Simulation summary

cubic Li₃Al₃B₄O₁₂ (space group I4̄3d), window: 60 160 by GGA-PBEsol -> frequency of the most intense IR-active phonon from 60 to 160 cm⁻¹ 129 cm-1, I_IR of the most intense line in the range 60–160 cm⁻¹ 38 km/mol per formula unit, integrated infrared intensity per unit volume over the 60–160 cm⁻¹ region 0.17 km/mol per Å³, IR intensity ratio I_max(60–160 cm⁻¹)/I_total(full spectrum) 0.0 %, ω_max(Γ) without LO-TO splitting 1389 cm-1